PBE gives ZrTiO4 (P-4m2) an average volume per atom of 10.8 Å³/atom.
PBE gives bcc iron (Im-3m) a net magnetization of 2.19 Bohr magnetons per atom. Measurements on it find a saturation moment per atom of 2.217 μB.
PBE+U predicts that NaTi2V6O13 (P1) has an average volume per atom of 11.6 Å³/atom.
RPBE gives WGe (P-6m2) an average volume per atom of 16.4 Å³/atom.
r2SCAN predicts that ordered Rb0.5K0.5Br0.5I0.5 (P4/mmm) (ε_biax = +1.2% in the (001) plane) has a calculated band gap of 4.47 eV.
PBE predicts that ordered YRuGe0.5Si0.5 (Pmn2_1) has a d_max from Ge to its first coordination shell of 2.598 Å.
PBE predicts that SrTl (Pm-3m) has a mean density of states in a window of roughly ±0.2 eV centred on E_F of 0.565 states/eV per atom and an average electron speed at the Fermi level of 7.796 10⁵ m/s.
MACE-MPA-0 (machine-learned potential) gives NiCu2Hg (P4/mmm) (remark: without LO-TO splitting) a top zone-centre optical mode of 197 cm-1.
LDA predicts that PtNi3GeSi3 (Pm) has an average volume per atom of 12.7 Å³/atom.
PBEsol predicts that an atomically thin sheet of indium monotelluride (InTe) has an E_vac − E_CBM of 4.15 eV.
PET-OMat-S (machine-learned potential) predicts that SnBi (I-4m2) (ε_biax = +1.2% in the (100) plane) has an E_strain of 0.522 meV per atom and an average in-plane stress (tensile positive) of 0.383 GPa.
LDA predicts that Tl2TeCl6 (Fm-3m) has a bulk modulus B of 29 GPa.
HSE06 predicts that Ag3VO4 (C2/c) has a calculated band gap of 2.07 eV.
MACE-MPA-0 (machine-learned potential) predicts that C11b molybdenum disilicide (ε_biax = -1.5% in the (110) plane) has a minimum optical phonon frequency ω_min at the Γ point (imaginary modes negative) of 249.4 cm-1.
r2SCAN gives cobalt trifluoride (CoF3) (R-3c) a mean density of states in a window of roughly ±0.2 eV centred on E_F of 0.789 states/eV per atom, a spin polarisation near the Fermi level of -99.94 % and a largest on-site spin moment of 3.252 μB. In experiments on CoF3 (R-3c), the ordered moment is 4.4 μB (rhombohedral VF3 type, for Co, neutron diffraction).
GFN1-xTB (tight binding) gives Ti3CN2 (P-3m1) (ε_biax = +0.5% in the (0001) plane) (remark: without LO-TO splitting) a top zone-centre optical mode of 494 cm-1.
LDA gives V3S4Se2 (P-3m1) (lattice parameters set to Sn3S4Se2 values) a net magnetization of 0.37 Bohr magnetons per atom.
MACE-MPA-0 (machine-learned potential) gives TiCoCu2 (P4mm) (+0.5% biaxial strain in the (001) plane) an E_strain of 0.407 meV per atom and an average in-plane stress (tensile positive) of 1.032 GPa.
PBE gives Ti2IrPdSi4 (Pm) (uniaxially strained by +1.5% along [010], zero transverse strain) a mean density of states in a window of roughly ±0.2 eV centred on E_F of 0.571 states/eV per atom, an E_strain of 2.362 meV per atom and a uniaxial normal stress (compression negative) of 3.553 GPa.
PBEsol predicts that Au2NiSn (F-43m) has an average volume per atom of 16.6 Å³/atom.
PBE gives TiSiC2 (P3m1) (at 3 GPa) (remark: without LO-TO splitting) a top zone-centre optical mode of 805 cm-1.
LDA gives Li2ErIn (Fm-3m) a net magnetization of 0.63 Bohr magnetons per atom.
PBEsol gives BaSc2ZrO6 (I-42m) a ΔH_f of -3.28 eV per atom.
RPBE gives HfGeSi2O8 (Immm) a ΔH_f of -2.28 eV per atom.